First-principles data

single Co adatom on the Co_0.75Ti_0.25 surface alloy on Co(0001) (alloyed in the top layer only) by transition-state theory on r2SCAN+rVV10 with RPBE's prefactor (remark: not checked against measurements; the added element's arrangement is assumed) => jump rate per path along the easiest diffusion direction at 25 °C 0.025 s⁻¹, jump rate per path along the easiest diffusion direction at 100 °C 18 s⁻¹, jump rate per path along the easiest diffusion direction at 250 °C 32000 s⁻¹, jump rate per path along the easiest diffusion direction at 400 °C 2.1e+06 s⁻¹
single aluminum adatom on the (111) surface of TiN with a full monolayer of oxygen where the next nitrogen layer would be by transition-state theory on rev-vdW-DF2 with r2SCAN+rVV10's prefactor (remark: the same calculation in r2SCAN+rVV10 missed its lab check on barriers; an idealized termination) => jump rate per path along the easiest diffusion direction at 25 °C 4.8e+06 s⁻¹, jump rate per path along the easiest diffusion direction at 100 °C 1e+08 s⁻¹, jump rate per path along the easiest diffusion direction at 250 °C 3.5e+09 s⁻¹, jump rate per path along the easiest diffusion direction at 400 °C 2.5e+10 s⁻¹
a single Ru adatom on Ta(110) with Cr in a quarter of its top layer by transition-state theory on r2SCAN+rVV10 with PBEsol's prefactor (remark: not checked against measurements; the program warned about an electronic state; the added element's arrangement is assumed) => jump rate per path along the easiest diffusion direction at 25 °C 2.8e-05 s⁻¹, jump rate per path along the easiest diffusion direction at 100 °C 0.067 s⁻¹, jump rate per path along the easiest diffusion direction at 250 °C 490 s⁻¹, jump rate per path along the easiest diffusion direction at 400 °C 67000 s⁻¹
Ir adatom on Mo(110) by transition-state theory on PBEsol with r2SCAN+rVV10's prefactor (remark: the same calculation in r2SCAN+rVV10 missed its lab check on barriers) => jump rate per path along the easiest diffusion direction at 25 °C 0.024 s⁻¹, jump rate per path along the easiest diffusion direction at 100 °C 14 s⁻¹, jump rate per path along the easiest diffusion direction at 250 °C 19000 s⁻¹, jump rate per path along the easiest diffusion direction at 400 °C 1e+06 s⁻¹
single Ru adatom on the Ru_0.75Mg_0.25 surface alloy on Ru(0001) (alloyed in the top layer only) by transition-state theory on r2SCAN+rVV10 with PBEsol's prefactor (remark: not checked against measurements; the slab's magnetism may be an artefact; the added element's arrangement is assumed) => jump rate per path along the easiest diffusion direction at 25 °C 3.4e-17 s⁻¹, jump rate per path along the easiest diffusion direction at 100 °C 2.4e-11 s⁻¹, jump rate per path along the easiest diffusion direction at 250 °C 0.00011 s⁻¹, jump rate per path along the easiest diffusion direction at 400 °C 0.55 s⁻¹
individual Pt adatom on the (100) face of platinum by transition-state theory on PBEsol with r2SCAN+rVV10's prefactor (remark: the same calculation in r2SCAN+rVV10 missed its lab check on barriers) => jump rate per path along the easiest diffusion direction at 25 °C 3.7e-08 s⁻¹, jump rate per path along the easiest diffusion direction at 100 °C 0.00035 s⁻¹, jump rate per path along the easiest diffusion direction at 250 °C 12 s⁻¹, jump rate per path along the easiest diffusion direction at 400 °C 3800 s⁻¹
single Co adatom on a monolayer of Co adopting the in-plane lattice of Cu(100) by transition-state theory on RPBE with PBEsol's prefactor (remark: not checked against measurements; the added element's arrangement is assumed) => jump rate per path along the easiest diffusion direction at 25 °C 5.2 s⁻¹, jump rate per path along the easiest diffusion direction at 100 °C 1200 s⁻¹, jump rate per path along the easiest diffusion direction at 250 °C 620000 s⁻¹, jump rate per path along the easiest diffusion direction at 400 °C 1.9e+07 s⁻¹
single W adatom on the W_0.75Ta_0.25 surface alloy on W(110) (alloyed in the top layer only) by transition-state theory on PBEsol with r2SCAN+rVV10's prefactor (remark: not checked against measurements; the added element's arrangement is assumed) => jump rate per path along the easiest diffusion direction at 25 °C 4e-15 s⁻¹, jump rate per path along the easiest diffusion direction at 100 °C 9.4e-10 s⁻¹, jump rate per path along the easiest diffusion direction at 250 °C 0.0013 s⁻¹, jump rate per path along the easiest diffusion direction at 400 °C 3.1 s⁻¹
a single Cu adatom on Rh(111) under 1.5% of biaxial tension by transition-state theory on RPBE with PBEsol's prefactor (remark: not checked against measurements; only a scale, as the barrier is under 3 kT) => jump rate per path along the easiest diffusion direction at 250 °C 2e+11 s⁻¹, jump rate per path along the easiest diffusion direction at 400 °C 3.4e+11 s⁻¹
one W adatom on unpassivated Si(100) with buckled Si–Si dimers in a p(2×2) arrangement by transition-state theory on r2SCAN+rVV10 (remark: this method missed its lab check on barriers; it lies within the top layers, so is no ordinary adatom; assumes that the spin changes freely along the path) => jump rate per path along the easiest diffusion direction at 25 °C 4.5e-21 s⁻¹, jump rate per path along the easiest diffusion direction at 100 °C 2.3e-14 s⁻¹, jump rate per path along the easiest diffusion direction at 250 °C 1.1e-06 s⁻¹, jump rate per path along the easiest diffusion direction at 400 °C 0.019 s⁻¹
single Ir adatom on the Ir_0.75W_0.25 surface alloy on Ir(111) (alloyed in the top layer only) by transition-state theory on r2SCAN+rVV10 (remark: not checked against measurements; the program warned about an electronic state; the added element's arrangement is assumed) => jump rate per path along the easiest diffusion direction at 25 °C 3.7e-05 s⁻¹, jump rate per path along the easiest diffusion direction at 100 °C 0.091 s⁻¹, jump rate per path along the easiest diffusion direction at 250 °C 680 s⁻¹, jump rate per path along the easiest diffusion direction at 400 °C 95000 s⁻¹
isolated Pt adatom on clean Ta-terminated θ-TaN(0001) by transition-state theory on r2SCAN+rVV10 with rev-vdW-DF2's prefactor (remark: this method missed its lab check on barriers; the program warned about an electronic state; the slab's magnetism may be an artefact) => jump rate per path along the easiest diffusion direction at 25 °C 1300 s⁻¹, jump rate per path along the easiest diffusion direction at 100 °C 90000 s⁻¹, jump rate per path along the easiest diffusion direction at 250 °C 1.2e+07 s⁻¹, jump rate per path along the easiest diffusion direction at 400 °C 1.7e+08 s⁻¹
Fe adatom on Ag(111) by transition-state theory on RPBE with r2SCAN+rVV10's prefactor (remark: the same calculation in r2SCAN+rVV10 missed its lab check on barriers; only a scale, as the barrier is under 3 kT) => jump rate per path along the easiest diffusion direction at 25 °C 1.3e+11 s⁻¹, jump rate per path along the easiest diffusion direction at 100 °C 2.3e+11 s⁻¹, jump rate per path along the easiest diffusion direction at 250 °C 4.3e+11 s⁻¹, jump rate per path along the easiest diffusion direction at 400 °C 6.2e+11 s⁻¹
lone Rh ad-atom directly on NiAl(110), with no layer in between by transition-state theory on rev-vdW-DF2 with r2SCAN+rVV10's prefactor (remark: the same calculation in r2SCAN+rVV10 missed its lab check on barriers) => jump rate per path along the easiest diffusion direction at 25 °C 16000 s⁻¹, jump rate per path along the easiest diffusion direction at 100 °C 750000 s⁻¹, jump rate per path along the easiest diffusion direction at 250 °C 5.9e+07 s⁻¹, jump rate per path along the easiest diffusion direction at 400 °C 6.6e+08 s⁻¹
Cu adatom on Mg(0001) by transition-state theory on r2SCAN+rVV10 (remark: this method missed its lab check on barriers; only a scale, as the barrier is under 3 kT) => jump rate per path along the easiest diffusion direction at 25 °C 1.1e+12 s⁻¹, jump rate per path along the easiest diffusion direction at 100 °C 1.2e+12 s⁻¹, jump rate per path along the easiest diffusion direction at 250 °C 1.4e+12 s⁻¹, jump rate per path along the easiest diffusion direction at 400 °C 1.5e+12 s⁻¹